| formula | space group | system | theory | result |
|---|---|---|---|---|
| MnCo3Ga4 | P4/mmm | +3% uniaxial strain along [001] | PBEsol | atomic volume 12 Å3/atom |
| RuB | Immm | - | vdW-DF-C09 | theoretical E_g 0.0 eV |
| Ag3SO4F | P-43m | -2% uniaxial strain parallel to [110] | PBEsol | elastic strain energy 0.195 meV/atom; uniaxial stress (+ tensile, − compressive) -0.233 GPa |
| MgLa2HfO6 | C2/m | - | PBEsol | compression modulus 144 GPa |